{"compound": "Co4Zr3Si4", "space_group": "Immm", "method": "DFT-r2SCAN", "heat of formation [eV per atom]": -0.78}
{"compound": "V3B4", "space_group": "Immm", "method": "DFT-PBEsol", "heat of formation [eV per atom]": -0.88, "experimental value": "formation enthalpy = -486.6 kJ/mol (298 K)"}
{"compound": "GaInS3", "space_group": "P61", "method": "MS-PBEl", "remark": "doubtful: it includes the strain energy of another functional's geometry", "heat of formation [eV per atom]": -0.60}
{"compound": "CuAgIn12Bi2", "space_group": "I4/mmm", "method": "GAM", "heat of formation [eV per atom]": 0.05}